Q: What does DFT-r2SCAN give for an O atom (neighbours Zn at 1.91 Å (which has 3 O), Zn at 2.06 Å (4 O), In at 2.11 Å (6 O), In at 2.17 Å (6 O); 3.09 Å from the defect) at an O vacancy with one H 2.8 Å away (charge 0; as H on metal; the missing O was bonded to 1 Ga and 3 Zn; the metals nearest to the vacant site are Zn at 1.9 Å, In at 2.2 Å, Zn at 2.6 Å, Zn at 2.7 Å and Zn at 3.1 Å) in a-InGaZnO$_{4}$ obtained at a quenching rate of 3 K ps⁻¹ (remark: not checked against measurements; a learned potential made the glass; it may ionize in a larger cell; this form is never the stable one in HSE06)?
A: The isotropic ¹⁷O hyperfine coupling is -49.0 MHz, the principal ¹⁷O hyperfine value (smallest in size) is -42.1 MHz, the principal ¹⁷O hyperfine value (middle in size) is -42.3 MHz and the principal ¹⁷O hyperfine value (largest in size) is -62.7 MHz.

Task: estimate the DFT-r2SCAN result for an O atom (neighbours Ga at 1.88 Å (which has 4 O), Ga at 1.90 Å (3 O), Ga at 1.91 Å (4 O); 1.79 Å from the defect) at an O vacancy (charge +1; the missing O was bonded to 3 Ga; nearest metals Ga at 2.1 Å, Ga at 2.5 Å, Ga at 2.6 Å, Zn at 2.7 Å and Ga at 3.5 Å) in amorphous In-Ga-Zn oxide (In:Ga:Zn = 1:3:2) (remark: not checked against measurements; a learned potential made the glass; this form is never the stable one in HSE06).
Answer: isotropic ¹⁷O hyperfine coupling -80.0 MHz, principal ¹⁷O hyperfine value (smallest in size) -68.0 MHz, principal ¹⁷O hyperfine value (middle in size) -69.0 MHz and principal ¹⁷O hyperfine value (largest in size) -104 MHz

Q: What does DFT-r2SCAN give for an O atom (neighbours Ga at 1.87 Å (which has 5 O), Ga at 1.90 Å (4 O), Ga at 1.90 Å (3 O); 2.95 Å from the defect) at an O vacancy with one H 2.3 Å away (charge 0; as H on metal; the missing O was bonded to 1 In and 2 Ga; the metals nearest to the vacant site are Ga at 1.7 Å, Ga at 2.0 Å, In at 2.2 Å, Zn at 3.1 Å and Ga at 3.2 Å) in non-crystalline In–Ga–Zn oxide with [In]:[Ga]:[Zn] = 1:4:1 (remark: not checked against measurements; a learned potential made the glass; this form is never the stable one in HSE06)?
A: The isotropic ¹⁷O hyperfine coupling is -68.0 MHz, the principal ¹⁷O hyperfine value (smallest in size) is -59.1 MHz, the principal ¹⁷O hyperfine value (middle in size) is -59.5 MHz and the principal ¹⁷O hyperfine value (largest in size) is -85.5 MHz.

Task: estimate the HSE06 on r²SCAN geometries result for an O atom (neighbours Ga at 1.86 Å (which has 4 O), Ga at 1.93 Å (4 O), In at 2.15 Å (5 O); 2.95 Å from the defect) at an O vacancy with one H 3.2 Å away (charge 0; as H on metal; the missing O was bonded to 1 In and 2 Ga; the metals nearest to the vacant site are In at 1.6 Å, Ga at 2.0 Å, Ga at 2.7 Å, Ga at 3.5 Å and In at 3.7 Å) in amorphous In-Ga oxide (In:Ga = 1:1) (remark: not checked against measurements; a learned potential made the glass; this form is never the stable one in HSE06).
Answer: isotropic ¹⁷O hyperfine coupling -43.9 MHz, principal ¹⁷O hyperfine value (smallest in size) -32.8 MHz, principal ¹⁷O hyperfine value (middle in size) -33.2 MHz and principal ¹⁷O hyperfine value (largest in size) -65.6 MHz

Task: estimate the DFT-r2SCAN result for an O atom (neighbours Zn at 1.95 Å (which has 4 O), In at 2.16 Å (5 O), In at 2.17 Å (5 O); 3.26 Å from the defect) at an O vacancy with one H 3.6 Å away (charge 0; as H on metal; the missing O was bonded to 1 In, 1 Ga and 2 Zn; the metals nearest to the vacant site are In at 2.0 Å, In at 2.0 Å, Zn at 2.1 Å, Ga at 2.6 Å and Zn at 3.3 Å) in non-crystalline In–Ga–Zn oxide with [In]:[Ga]:[Zn] = 1:1:2 (remark: not checked against measurements; a learned potential made the glass; it may ionize in a larger cell; this form is never the stable one in HSE06).
Answer: isotropic ¹⁷O hyperfine coupling -80.0 MHz, principal ¹⁷O hyperfine value (smallest in size) -72.0 MHz, principal ¹⁷O hyperfine value (middle in size) -72.0 MHz and principal ¹⁷O hyperfine value (largest in size) -95.0 MHz

Task: estimate the LAK on r²SCAN geometries result for an O atom (neighbours Ga at 1.87 Å (which has 4 O), In at 2.09 Å (4 O), In at 2.15 Å (5 O); 2.56 Å from the defect) at an O vacancy with one H 3.0 Å away (charge 0; as H on metal; the missing O was bonded to 2 In, 1 Ga and 1 Zn; the metals nearest to the vacant site are In at 1.9 Å, In at 2.0 Å, In at 2.6 Å, In at 2.9 Å and In at 3.4 Å) in non-crystalline In–Ga–Zn oxide with [In]:[Ga]:[Zn] = 2:3:1 (remark: not checked against measurements; a learned potential made the glass; the structure isn't a minimum in HSE06; this form is never the stable one in HSE06).
Answer: isotropic ¹⁷O hyperfine coupling -63.5 MHz, principal ¹⁷O hyperfine value (smallest in size) -50.0 MHz, principal ¹⁷O hyperfine value (middle in size) -50.3 MHz and principal ¹⁷O hyperfine value (largest in size) -90.3 MHz

Task: estimate the DFT-r2SCAN result for an O atom (neighbours Ga at 1.84 Å (which has 3 O), Zn at 1.88 Å (3 O), Zn at 1.97 Å (4 O); 2.92 Å from the defect) at an O vacancy holding one H (charge 0; as H on metal; the missing O was bonded to 3 Ga; nearest metals Ga at 2.2 Å, Ga at 2.3 Å, Ga at 2.4 Å, Ga at 2.7 Å and Zn at 3.0 Å) in amorphous Ga-Zn oxide (Ga:Zn = 2:1) (remark: not checked against measurements; a learned potential made the glass; this form is never the stable one in HSE06).
Answer: isotropic ¹⁷O hyperfine coupling -60.3 MHz, principal ¹⁷O hyperfine value (smallest in size) -43.5 MHz, principal ¹⁷O hyperfine value (middle in size) -44.0 MHz and principal ¹⁷O hyperfine value (largest in size) -93.3 MHz

Q: What does HSE06 on r²SCAN geometries give for an O atom (neighbours Ga at 1.97 Å (which has 5 O), Zn at 2.01 Å (4 O), In at 2.19 Å (4 O), In at 2.27 Å (4 O); 2.77 Å from the defect) at an O vacancy with one H 3.5 Å away (charge 0; as H on metal; the missing O was bonded to 3 In; the metals nearest to the vacant site are In at 2.0 Å, In at 2.3 Å, In at 2.5 Å, In at 2.8 Å and Zn at 3.4 Å) in non-crystalline In–Ga–Zn oxide with [In]:[Ga]:[Zn] = 5:1:6 (remark: not checked against measurements; a learned potential made the glass; it may ionize in a larger cell; this form is never the stable one in HSE06)?
A: The isotropic ¹⁷O hyperfine coupling is -60.7 MHz, the principal ¹⁷O hyperfine value (smallest in size) is -48.1 MHz, the principal ¹⁷O hyperfine value (middle in size) is -48.9 MHz and the principal ¹⁷O hyperfine value (largest in size) is -85.0 MHz.